Relaxed structures from a DFT study of interstitial Na at the Zn core of the 30° Shockley partial in ZnTe (F-43m)

They can include metastable forms and reference structures, such as a clean host or a free molecule. Learned potentials proposed many of the starting structures, and made any amorphous part.

The defect in the perfect supercell (NaTe288Zn288, charge +1), relaxed in r2SCAN:
577
Lattice="22.469 -21.184 0 22.469 21.184 0 0 0 17.2967" pbc="T T T"
Te 22.464 -18.541 0
Zn 24.959 -17.668 0
Te 17.475 -15.003 0
Te 24.949 -15.019 0
Zn 27.446 -14.171 -0.001
Zn 19.97 -14.123 0
Te 12.482 -11.474 0
Te 19.966 -11.475 0
Te 27.36 -11.511 0.001
Zn 29.784 -10.655 -0.001
Zn 14.977 -10.592 0
Zn 22.457 -10.589 0
Na 32.452 -9.707 -0.001
Te 14.978 -7.945 0
Te 22.463 -7.943 0
Te 29.935 -7.928 0
Zn 9.987 -7.064 0
Zn 17.473 -7.062 0
Zn 24.951 -7.054 0
Zn 32.453 -6.875 -0.001
Te 9.987 -4.415 0
Te 17.475 -4.415 0
Te 24.961 -4.41 0
Te 39.949 -4.41 0
Te 32.456 -4.305 0
Zn 4.996 -3.534 0
Zn 12.483 -3.536 0
Zn 19.969 -3.53 0
Zn 27.45 -3.519 0
Zn 34.992 -3.498 0
Te 4.993 -0.885 0
Te 12.483 -0.886 0
Te 19.972 -0.883 0
Te 27.46 -0.877 0
Te 34.959 -0.861 0
Te 42.442 -0.883 0
Zn 0.002 -0.005 0
Zn 7.49 -0.01 0
Zn 14.98 -0.008 0
Zn 22.466 0.002 0
Zn 29.953 0.012 0
Zn 37.46 0.013 0
Te 7.487 2.642 0
Te 14.982 2.643 0
Te 22.469 2.649 0
Te 29.957 2.655 0
Te 37.451 2.656 0
Zn 9.986 3.505 0
Zn 17.479 3.525 0
Zn 24.965 3.533 0
Zn 32.455 3.536 0
Zn 39.949 3.535 0
Te 9.986 6.165 0
Te 17.48 6.176 0
Te 24.967 6.18 0
Te 32.455 6.181 0
Zn 12.484 7.024 -0.001
Zn 19.98 7.06 0
Zn 27.463 7.064 0
Zn 34.952 7.063 0
Te 12.505 9.694 0
Te 19.979 9.708 0
Te 27.464 9.71 0
Zn 15.016 10.605 0
Zn 22.477 10.593 0
Zn 29.96 10.592 0
Te 14.992 13.246 0
Te 22.473 13.24 0
Te 29.96 13.239 0
Zn 17.5 14.131 0
Zn 24.971 14.123 0
Te 24.967 16.77 0
Zn 19.981 17.655 0
Zn 21.22 -17.656 2.163
Te 21.215 -15.007 2.163
Te 28.705 -15.013 2.166
Zn 16.227 -14.121 2.163
Zn 23.709 -14.128 2.166
Te 16.225 -11.475 2.162
Te 23.696 -11.478 2.168
Te 31.196 -11.491 2.18
Zn 11.234 -10.592 2.162
Zn 18.718 -10.591 2.163
Zn 26.176 -10.583 2.195
Te 11.235 -7.945 2.162
Te 18.722 -7.944 2.162
Te 26.204 -7.94 2.163
Te 33.715 -7.927 2.179
Zn 13.73 -7.063 2.162
Zn 21.214 -7.059 2.163
Zn 28.688 -7.044 2.189
Zn 36.236 -7.045 2.163
Te 6.242 -4.415 2.162
Te 13.731 -4.415 2.162
Te 21.218 -4.412 2.162
Te 28.703 -4.405 2.163
Te 36.205 -4.405 2.166
Zn 8.739 -3.536 2.162
Zn 16.226 -3.534 2.162
Zn 23.71 -3.526 2.163
Zn 31.185 -3.498 2.194
Zn 38.709 -3.523 2.164
Te 1.249 -0.884 2.163
Te 8.738 -0.886 2.162
Te 16.228 -0.885 2.162
Te 23.716 -0.881 2.162
Te 31.203 -0.861 2.168
Te 38.699 -0.879 2.163
Zn 3.746 -0.006 2.163
Zn 11.235 -0.01 2.163
Zn 18.724 -0.002 2.162
Zn 26.209 0.005 2.163
Zn 33.706 0.012 2.166
Zn 41.198 0.002 2.163
Te 3.743 2.644 2.163
Te 11.236 2.642 2.164
Te 18.726 2.647 2.162
Te 41.193 2.648 2.163
Te 26.213 2.651 2.162
Te 33.704 2.655 2.163
Zn 6.239 3.516 2.164
Zn 13.734 3.516 2.161
Zn 21.222 3.53 2.162
Zn 28.709 3.536 2.163
Zn 36.202 3.536 2.163
Te 13.737 6.171 2.162
Te 21.223 6.178 2.162
Te 28.71 6.182 2.162
Te 36.2 6.181 2.163
Zn 8.736 7.021 2.162
Zn 16.239 7.054 2.163
Zn 23.721 7.062 2.162
Zn 31.207 7.063 2.162
Te 16.237 9.706 2.162
Te 23.721 9.709 2.162
Te 31.208 9.71 2.162
Zn 18.739 10.594 2.162
Zn 26.218 10.593 2.162
Te 18.73 13.241 2.164
Te 26.216 13.24 2.162
Zn 21.231 14.125 2.163
Zn 28.713 14.121 2.162
Te 21.224 16.771 2.162
Zn 23.722 17.652 2.162
Zn 11.321 10.531 2.309
Te 22.469 -18.537 4.325
Zn 24.964 -17.659 4.325
Te 17.473 -15.006 4.325
Te 24.962 -15.008 4.325
Zn 19.968 -14.124 4.326
Zn 27.453 -14.13 4.33
Te 12.482 -11.474 4.324
Te 19.963 -11.476 4.327
Te 27.455 -11.478 4.328
Zn 14.977 -10.592 4.324
Zn 22.453 -10.59 4.332
Te 14.978 -7.945 4.324
Te 22.463 -7.943 4.325
Te 29.951 -7.939 4.332
Zn 9.987 -7.064 4.324
Zn 17.473 -7.062 4.324
Zn 24.953 -7.054 4.33
Te 9.987 -4.415 4.324
Te 17.475 -4.415 4.324
Te 24.96 -4.41 4.325
Te 32.456 -4.405 4.328
Te 39.95 -4.41 4.326
Zn 4.995 -3.534 4.324
Zn 12.483 -3.536 4.324
Zn 19.969 -3.53 4.324
Zn 27.451 -3.521 4.331
Zn 34.956 -3.519 4.33
Te 4.993 -0.885 4.325
Te 12.483 -0.886 4.324
Te 19.972 -0.883 4.324
Te 27.459 -0.877 4.325
Te 34.953 -0.877 4.325
Te 42.443 -0.882 4.325
Zn 0.003 -0.001 4.325
Zn 7.49 -0.009 4.325
Zn 14.98 -0.008 4.324
Zn 22.466 0.001 4.324
Zn 29.952 0.015 4.332
Zn 37.452 0.005 4.325
Te 7.489 2.643 4.326
Te 14.982 2.643 4.324
Te 22.469 2.648 4.324
Te 37.448 2.65 4.325
Te 29.957 2.657 4.327
Zn 9.985 3.515 4.326
Zn 17.479 3.525 4.324
Zn 24.965 3.533 4.324
Zn 32.455 3.536 4.326
Zn 39.945 3.532 4.325
Te 9.985 6.171 4.329
Te 17.48 6.176 4.325
Te 24.967 6.18 4.324
Te 32.455 6.181 4.325
Zn 12.49 7.012 4.334
Zn 19.979 7.061 4.324
Zn 27.463 7.063 4.324
Zn 34.952 7.063 4.325
Te 19.978 9.709 4.324
Te 27.464 9.71 4.324
Zn 15.029 10.602 4.334
Zn 22.477 10.593 4.324
Zn 29.961 10.592 4.324
Te 14.986 13.244 4.329
Te 22.473 13.24 4.325
Te 29.96 13.239 4.324
Zn 17.49 14.129 4.326
Zn 24.971 14.123 4.324
Te 24.967 16.77 4.324
Zn 19.98 17.656 4.325
Zn 29.938 -10.58 4.35
Zn 32.436 -7.045 4.351
Te 12.536 9.672 4.405
Zn 21.22 -17.654 6.487
Te 21.218 -15.006 6.487
Te 28.708 -15.009 6.487
Zn 16.226 -14.122 6.487
Zn 23.712 -14.124 6.488
Te 16.224 -11.475 6.487
Te 23.712 -11.475 6.487
Te 31.204 -11.478 6.49
Zn 11.234 -10.592 6.486
Zn 18.717 -10.592 6.489
Zn 26.202 -10.589 6.492
Zn 33.689 -10.582 6.517
Te 11.234 -7.945 6.486
Te 18.721 -7.944 6.487
Te 26.207 -7.943 6.488
Te 33.706 -7.94 6.489
Zn 13.73 -7.064 6.486
Zn 21.213 -7.059 6.487
Zn 28.695 -7.05 6.497
Zn 36.206 -7.052 6.491
Te 6.242 -4.415 6.486
Te 13.731 -4.416 6.486
Te 21.217 -4.412 6.487
Te 28.707 -4.408 6.488
Te 36.203 -4.409 6.488
Zn 8.739 -3.535 6.486
Zn 16.226 -3.535 6.486
Zn 23.71 -3.526 6.488
Zn 31.201 -3.52 6.492
Zn 38.703 -3.525 6.487
Te 1.249 -0.883 6.487
Te 8.738 -0.886 6.487
Te 16.228 -0.887 6.485
Te 23.715 -0.88 6.487
Te 31.206 -0.877 6.487
Te 38.698 -0.88 6.487
Zn 3.746 -0.004 6.487
Zn 11.235 -0.009 6.487
Zn 18.723 -0.002 6.486
Zn 26.209 0.006 6.487
Zn 33.703 0.006 6.488
Zn 41.196 0.002 6.487
Te 3.744 2.646 6.487
Te 11.236 2.642 6.487
Te 18.726 2.646 6.485
Te 41.193 2.648 6.486
Te 26.212 2.651 6.487
Te 33.703 2.65 6.487
Zn 6.239 3.523 6.487
Zn 13.735 3.511 6.49
Zn 21.222 3.53 6.486
Zn 28.707 3.537 6.489
Zn 36.2 3.533 6.487
Te 13.741 6.162 6.496
Te 21.224 6.178 6.485
Te 28.71 6.182 6.487
Te 36.199 6.179 6.487
Zn 8.732 7.052 6.491
Zn 16.238 7.054 6.488
Zn 23.721 7.062 6.486
Zn 31.207 7.063 6.487
Te 16.247 9.705 6.496
Te 23.722 9.709 6.485
Te 31.207 9.71 6.486
Zn 18.744 10.594 6.49
Zn 26.219 10.593 6.486
Te 18.73 13.241 6.487
Te 26.216 13.24 6.486
Zn 21.229 14.125 6.487
Zn 28.713 14.121 6.486
Te 21.224 16.772 6.487
Zn 23.722 17.653 6.487
Te 22.468 -18.537 8.648
Zn 24.963 -17.657 8.648
Te 17.475 -15.006 8.648
Te 24.963 -15.007 8.648
Zn 19.969 -14.123 8.648
Zn 27.455 -14.126 8.648
Te 12.481 -11.475 8.648
Te 19.969 -11.475 8.648
Te 27.457 -11.476 8.648
Zn 14.976 -10.592 8.648
Zn 22.461 -10.59 8.649
Zn 29.946 -10.589 8.648
Te 14.978 -7.945 8.648
Te 22.464 -7.943 8.648
Te 29.956 -7.942 8.648
Zn 9.987 -7.064 8.648
Zn 17.472 -7.062 8.648
Zn 24.954 -7.056 8.648
Zn 32.448 -7.051 8.648
Te 9.986 -4.416 8.648
Te 17.474 -4.415 8.648
Te 24.962 -4.411 8.648
Te 32.455 -4.408 8.649
Te 39.948 -4.412 8.648
Zn 4.996 -3.533 8.648
Zn 12.482 -3.536 8.648
Zn 19.968 -3.53 8.648
Zn 27.453 -3.522 8.648
Zn 34.953 -3.523 8.649
Te 4.994 -0.884 8.648
Te 12.483 -0.887 8.648
Te 19.971 -0.882 8.648
Te 27.459 -0.878 8.648
Te 34.953 -0.879 8.648
Te 42.443 -0.882 8.648
Zn 0.002 -0.001 8.648
Zn 7.49 -0.006 8.648
Zn 14.981 -0.013 8.648
Zn 22.466 0.002 8.648
Zn 29.954 0.007 8.648
Zn 37.451 0.004 8.648
Te 7.489 2.645 8.648
Te 14.985 2.636 8.648
Te 22.468 2.649 8.648
Te 37.449 2.649 8.648
Te 29.957 2.651 8.648
Zn 9.985 3.521 8.648
Zn 17.48 3.524 8.648
Zn 24.964 3.533 8.648
Zn 32.454 3.534 8.648
Zn 39.945 3.532 8.648
Te 9.987 6.174 8.648
Te 17.483 6.174 8.648
Te 24.966 6.18 8.648
Te 32.455 6.18 8.648
Zn 12.483 7.05 8.648
Zn 19.981 7.06 8.648
Zn 27.462 7.065 8.648
Zn 34.951 7.062 8.648
Te 12.492 9.703 8.648
Te 19.986 9.708 8.648
Te 27.463 9.711 8.648
Zn 14.99 10.596 8.648
Zn 22.482 10.594 8.648
Zn 29.96 10.592 8.648
Te 14.984 13.241 8.648
Te 22.473 13.241 8.648
Te 29.96 13.239 8.648
Zn 17.485 14.127 8.648
Zn 24.971 14.124 8.648
Te 24.968 16.771 8.648
Zn 19.978 17.656 8.648
Zn 21.22 -17.654 10.81
Te 21.218 -15.006 10.81
Te 28.708 -15.009 10.809
Zn 16.226 -14.122 10.81
Zn 23.712 -14.124 10.809
Te 16.224 -11.475 10.81
Te 23.712 -11.475 10.81
Te 31.204 -11.478 10.807
Zn 11.234 -10.592 10.81
Zn 18.717 -10.591 10.808
Zn 26.202 -10.589 10.805
Zn 33.69 -10.582 10.779
Te 11.234 -7.945 10.81
Te 18.721 -7.944 10.81
Te 26.207 -7.943 10.809
Te 33.706 -7.94 10.807
Zn 13.73 -7.064 10.81
Zn 21.213 -7.059 10.809
Zn 28.695 -7.051 10.799
Zn 36.206 -7.052 10.805
Te 6.242 -4.415 10.81
Te 13.731 -4.416 10.81
Te 21.217 -4.412 10.81
Te 28.707 -4.408 10.809
Te 36.203 -4.409 10.809
Zn 8.739 -3.535 10.81
Zn 16.226 -3.535 10.811
Zn 23.71 -3.526 10.809
Zn 31.201 -3.521 10.805
Zn 38.703 -3.525 10.809
Te 1.249 -0.883 10.81
Te 8.738 -0.886 10.81
Te 16.229 -0.887 10.812
Te 23.715 -0.881 10.81
Te 31.205 -0.877 10.809
Te 38.698 -0.88 10.81
Zn 3.746 -0.004 10.81
Zn 11.235 -0.008 10.81
Zn 18.724 -0.002 10.811
Zn 26.209 0.005 10.809
Zn 33.703 0.006 10.809
Zn 41.196 0.002 10.81
Te 3.744 2.646 10.81
Te 11.236 2.643 10.809
Te 18.726 2.646 10.811
Te 41.193 2.648 10.81
Te 26.212 2.651 10.81
Te 33.703 2.651 10.81
Zn 6.239 3.523 10.809
Zn 13.735 3.511 10.807
Zn 21.222 3.53 10.811
Zn 28.707 3.537 10.808
Zn 36.2 3.533 10.81
Te 13.741 6.162 10.801
Te 21.224 6.178 10.811
Te 28.71 6.182 10.81
Te 36.199 6.179 10.81
Zn 8.732 7.052 10.805
Zn 16.238 7.054 10.809
Zn 23.721 7.062 10.811
Zn 31.207 7.063 10.81
Te 16.246 9.705 10.801
Te 23.722 9.709 10.812
Te 31.207 9.71 10.81
Zn 18.744 10.594 10.807
Zn 26.219 10.593 10.811
Te 18.73 13.241 10.809
Te 26.216 13.24 10.81
Zn 21.229 14.125 10.81
Zn 28.713 14.121 10.81
Te 21.224 16.772 10.81
Zn 23.722 17.653 10.81
Zn 29.938 -10.58 12.946
Zn 32.437 -7.046 12.946
Te 12.536 9.672 12.892
Te 22.469 -18.537 12.972
Zn 24.964 -17.658 12.972
Te 17.473 -15.006 12.972
Te 24.961 -15.008 12.971
Zn 19.968 -14.123 12.971
Zn 27.453 -14.131 12.966
Te 12.482 -11.474 12.972
Te 19.963 -11.476 12.97
Te 27.455 -11.478 12.969
Zn 14.977 -10.592 12.972
Zn 22.453 -10.59 12.965
Te 14.978 -7.945 12.973
Te 22.463 -7.943 12.971
Te 29.952 -7.939 12.964
Zn 9.987 -7.064 12.973
Zn 17.473 -7.063 12.972
Zn 24.953 -7.055 12.966
Te 9.986 -4.415 12.972
Te 17.475 -4.415 12.973
Te 24.961 -4.41 12.971
Te 32.456 -4.405 12.969
Te 39.95 -4.41 12.971
Zn 4.995 -3.534 12.972
Zn 12.483 -3.536 12.972
Zn 19.969 -3.53 12.972
Zn 27.452 -3.522 12.966
Zn 34.956 -3.519 12.967
Te 4.993 -0.885 12.972
Te 12.483 -0.886 12.972
Te 19.972 -0.883 12.973
Te 27.459 -0.878 12.971
Te 34.953 -0.878 12.971
Te 42.443 -0.882 12.972
Zn 0.003 -0.001 12.972
Zn 7.49 -0.009 12.972
Zn 14.98 -0.008 12.973
Zn 22.466 0.001 12.972
Zn 29.952 0.015 12.965
Zn 37.452 0.005 12.972
Te 7.489 2.643 12.971
Te 14.982 2.643 12.972
Te 22.469 2.648 12.973
Te 37.448 2.65 12.972
Te 29.957 2.657 12.97
Zn 9.985 3.515 12.971
Zn 17.479 3.525 12.973
Zn 24.965 3.533 12.972
Zn 32.455 3.536 12.971
Zn 39.945 3.532 12.972
Te 9.985 6.171 12.968
Te 17.48 6.176 12.972
Te 24.967 6.179 12.973
Te 32.455 6.181 12.972
Zn 12.491 7.012 12.963
Zn 19.979 7.061 12.973
Zn 27.463 7.063 12.973
Zn 34.952 7.063 12.972
Te 19.978 9.709 12.972
Te 27.464 9.71 12.973
Zn 15.029 10.602 12.963
Zn 22.477 10.593 12.973
Zn 29.961 10.592 12.973
Te 14.987 13.244 12.968
Te 22.473 13.24 12.972
Te 29.96 13.239 12.972
Zn 17.491 14.129 12.971
Zn 24.971 14.123 12.972
Te 24.967 16.77 12.972
Zn 19.98 17.656 12.972
Zn 11.322 10.532 14.988
Zn 21.22 -17.656 15.134
Te 21.216 -15.007 15.134
Te 28.705 -15.013 15.13
Zn 16.227 -14.122 15.134
Zn 23.709 -14.128 15.131
Te 16.225 -11.475 15.134
Te 23.696 -11.478 15.129
Te 31.197 -11.491 15.116
Zn 11.235 -10.592 15.135
Zn 18.718 -10.592 15.134
Zn 26.176 -10.583 15.102
Te 11.235 -7.945 15.135
Te 18.722 -7.944 15.134
Te 26.204 -7.941 15.133
Te 33.715 -7.927 15.117
Zn 13.73 -7.063 15.135
Zn 21.214 -7.059 15.133
Zn 28.688 -7.046 15.106
Zn 36.237 -7.046 15.134
Te 6.242 -4.415 15.134
Te 13.731 -4.415 15.135
Te 21.218 -4.413 15.135
Te 28.703 -4.405 15.134
Te 36.205 -4.405 15.131
Zn 8.739 -3.536 15.135
Zn 16.226 -3.534 15.135
Zn 23.71 -3.526 15.133
Zn 31.185 -3.498 15.102
Zn 38.709 -3.523 15.133
Te 1.249 -0.884 15.134
Te 8.738 -0.886 15.134
Te 16.228 -0.885 15.135
Te 23.716 -0.881 15.135
Te 31.203 -0.862 15.129
Te 38.699 -0.879 15.134
Zn 3.746 -0.006 15.134
Zn 11.235 -0.01 15.134
Zn 18.724 -0.002 15.135
Zn 26.209 0.005 15.133
Zn 33.706 0.011 15.131
Zn 41.198 0.002 15.134
Te 3.743 2.644 15.134
Te 11.236 2.642 15.133
Te 18.726 2.647 15.135
Te 41.193 2.649 15.134
Te 26.213 2.651 15.134
Te 33.704 2.655 15.134
Zn 6.239 3.516 15.133
Zn 13.734 3.516 15.135
Zn 21.222 3.53 15.135
Zn 28.709 3.536 15.134
Zn 36.202 3.536 15.134
Te 13.738 6.171 15.134
Te 21.223 6.178 15.135
Te 28.71 6.182 15.135
Te 36.2 6.181 15.134
Zn 8.736 7.021 15.134
Zn 16.239 7.053 15.134
Zn 23.721 7.062 15.135
Zn 31.207 7.063 15.134
Te 16.237 9.706 15.134
Te 23.721 9.709 15.135
Te 31.208 9.71 15.135
Zn 18.739 10.594 15.135
Zn 26.218 10.593 15.135
Te 18.73 13.241 15.133
Te 26.216 13.24 15.135
Zn 21.231 14.125 15.134
Zn 28.713 14.121 15.135
Te 21.224 16.771 15.134
Zn 23.722 17.652 15.134
